At the r²SCAN level, a (001)-oriented Al surface (#213) (10.4 Å slab) shows an average distance from each atom to its closest neighbor of 2.686 angstrom, a separation of the film's two opposite outermost atomic planes of 9.427 angstrom and a shortest interatomic distance d_min of 2.601 angstrom.
According to HSE, a neutral tellurium vacancy (site 2 of 2) in a sheet of SiTe2 (supercell size: 24 atoms) has a calculated widest DOS gap near the Fermi level EF of 2.196 eV and a calculated HOMO-LUMO energy gap ΔEHL of 2.196 eV.
According to GGA-PBEsol, a neutral aluminum vacancy (site 2 of 2) in AlB2N3 (#6) (supercell size: 48 atoms) has a total spin magnetic moment of the cell of 1 μB and a highest spin moment of any atom of 0.258 μB.
At the MACE-MPA-0 (machine-learned potential) level, K4Ag2Au2SeS3 (Imm2) shows a B0 of 33 GPa.
According to r²SCAN, a sulfur-for-selenium substitution (5-fold site) in CaY6Se8 (#225) (6.25% S substitution) (remark: doubtful) has a N(E) within ~0.4 eV of EF of 0.325 states/eV per atom.
According to GGA-PBEsol, a (001)-oriented Sr2Pd surface (#62) (9.6 Å slab) has a work function φ of 2.41 eV.
At the DSH level, Mg2VI6 (#2) shows a calculated widest DOS gap near the Fermi level EF of 4.899 eV, a calculated HOMO-LUMO energy gap ΔEHL of 4.899 eV and a highest spin moment of any atom of 2.731 μB.
At the HSE level, a chlorine-for-bromine substitution in CuGaBr4 (#82) (1 of 20 replaced) shows a substitution energy E_sub of -0.29 eV.